First-principles data

Q: What does r2SCAN+SOC give for Ag₂CdGeTe₂Se₂ (space group #5) (remark: doubtful: it includes the strain energy of another functional's geometry)?
A: The mixing energy relative to Ag₂CdGeTe₄ and Ag₂CdGeSe₄ in the I4̄2m structure is 5.961 meV/atom.

Task: estimate the PBE0 result for Ag₂CdGeTeSe₃ (space group #8).
Answer: mixing energy relative to Ag₂CdGeTe₄ and Ag₂CdGeSe₄ in the I4̄2m structure 6.866 meV/atom